Calculated properties

With DFT-HSE06, we obtain for C_i migration in wurtzite BeO [P63mc, No. 186] (path: the lowest for long-range travel, charge -2) (remark: not checked against measurements) an activation barrier for hopping of 1.64 eV.

With harmonic transition-state theory on rev-vdW-DF2, we obtain for the reaction Ru(EtCp)(dmpd)* → Ru(CH3C(CH)CHC(CH2)CH3)(EtCp)* + H* on Ru(0001) precovered with 10.1 H per nm² (1.59 nm² cell, dmpd: 2,4-dimethylpentadienyl) (remark: this method missed its lab check on clean surfaces' barriers; the search may have missed a lower arrangement of the layer; may be too fast, as any rise to the separated fragments isn't counted) a lg(k_fwd/s⁻¹) at 200 °C of 8.3, a lg(k_fwd/s⁻¹) at 300 °C of 9.2 and a lg(k_fwd/s⁻¹) at 400 °C of 9.7.

With LAK ΔSCF on r2SCAN geometries, we obtain for a metal with a share of the trapped electrons at an O vacancy holding one H (charge -1; with two electrons trapped on metals) in amorphous In-Ga mixed oxide with a molar In-to-Ga ratio of 3:1 (remark: not checked against measurements; a learned potential made the glass; most sites may ionize in a larger cell; some sites include a lasting rearrangement of the glass; most sites are probably less stable than at charge +1) an In 3d binding energy shift scatter (1σ, 11 sites where the selected atom is In) of 0.31 eV.

With scalar-relativistic r2SCAN, we obtain for a pair of neutral Ar and Te atoms in vacuum (lowest-lying state found, unrestricted orbitals) an expectation value of the total spin-squared operator S² at r = 0.25 Å of 2.00, an expectation value of the total spin-squared operator S² at r = 0.3 Å of 2.00, an expectation value of the total spin-squared operator S² at r = 0.35 Å of 2.00, an expectation value of the total spin-squared operator S² at r = 0.4 Å of 2.01, an expectation value of the total spin-squared operator S² at r = 0.45 Å of 2.01 and an expectation value of the total spin-squared operator S² at r = 0.5 Å of 2.01.

With rev-vdW-DF2, we obtain for a parallel InSe bilayer at 50% of the interlayer displacement from AbbA BccB to AbbA CaaC stacking (compressed along the stacking direction at 2 GPa, stacking written bottom first, anions in caps) (remark: not checked against measurements; sensitive to the choice of valence shells) an energy (enthalpy) relative to AbbA BccB stacking of 43.86 meV per unit cell and a vertical separation between the closest atomic planes of neighboring layers of 2.851 Å.

With rev-vdW-DF2//r2SCAN+rVV10, we obtain for the removal of one surface atom as HfF4(g) on rearranged form of fluorinated monoclinic HfO2(-111), with F, after replacing 2.3 O per nm² by 2 F each (1.31 nm² cell) (remark: not checked against measurements; a rebuilt layer, which a real surface needn't reach; an upper bound) a minimum removal energy over the sites sampled, any ligands coming from the surface of 2.33 eV.

Calculations on polar orthorhombic (Pca21) HfO2 with Ca on 3.12% of the cation sites and compensating vacancies on 1.56% of the O sites ((111) film at -2% biaxial strain, one quasi-random Hf31CaO63 cell, single domain, axis 1 the long one and 3 along the polarization as counted from fluorite) with DFT-r2SCAN (remark: not checked against measurements) yield an elastic stiffness constant C11 of 423 GPa, an elastic stiffness constant C22 of 415 GPa, an elastic stiffness constant C33 of 407 GPa, an elastic stiffness constant C23 of 141 GPa, an elastic stiffness constant C13 of 135 GPa and an elastic stiffness constant C12 of 172 GPa.

With r2SCAN+rVV10//rev-vdW-DF2, we obtain for surface decomposition of TaBr3* to TaBr2* + Br* on the Si termination of TaSi2(10-12) (remark: this method puts whole depositions too far uphill; the surface itself rearranges) an energy of reaction with all species adsorbed separately of -0.03 eV.

With DFT-r2SCAN, we obtain for an In atom (bonded to 5 O; 3.21 Å from the defect) at an O vacancy holding one H (charge +1; as H on metal; the missing O was bonded to 1 In, 1 Ga and 1 Zn; nearest metals Ga at 2.0 Å, Zn at 2.0 Å, In at 2.2 Å, In at 3.2 Å and In at 3.3 Å) in amorphous In-Ga-Zn-O (In:Ga:Zn = 4:2:3) (remark: such values missed their lab check, which had only other elements; a learned potential made the glass; includes a lasting rearrangement of the glass) a QCC C_Q for In-115 of -152 MHz and a quadrupolar asymmetry parameter ηQ of 0.87.

Calculations on SnO2 (P42/mnm) with a substitutional chlorine concentration of 1.1×10²¹ cm⁻³ (2.08% of the oxygen positions) (host at its undoped r2SCAN lattice constants, regularly spaced neutral dopants with local mm2 symmetry, without spin-orbit effects) with DFT-r2SCAN (remark: the same calculation in HSE06 missed its lab check; another form is close in energy, and other methods may prefer it) yield a Fermi level position above the VBM of 3.077 eV, a blue shift of the absorption edge of 1.483 eV, an electron Drude effective mass of 0.406 m_e and an unscreened Drude plasma energy of 1.98 eV.

Calculations on the reaction Si-H + HCl → Si-Cl + H2 of one molecule with one Si-H bond in hydrogenated amorphous silicon carbonitride (SiCN:H) with 39% H (modelled as Si36N22C28H54) (at one 1.49 Å bond picked as typical, with the attacked Si bonded to 1 H, 2 N and 1 C, and the leaving H to 1 Si, with the molecule beside it, before it reacts) with r2SCAN+rVV10 (remark: the glass is a bond-switching model) yield a Bader atomic charge Q of the attacked silicon centre of 2.89 e, a Bader charge q(H) of the leaving atom of -0.66 e, a net Bader charge on the reacting molecule's Cl of -0.49 e and a q_Bader(transferred H) of 0.39 e.

Calculations on zinc- and titanium-codoped wurtzite Al0.75Sc0.25N, with 8.33% and 8.33% of cation sites occupied, respectively (fully relaxed, single Al28Sc12Ti4Zn4N48 SQS, single domain) with DFT-HSE06 (remark: not checked against measurements) yield an elastic stiffness constant C11 of 309 GPa, an elastic stiffness constant C12 of 146 GPa, an elastic stiffness constant C13 of 131 GPa, an elastic stiffness constant C33 of 218 GPa and an elastic stiffness constant C44 of 98 GPa.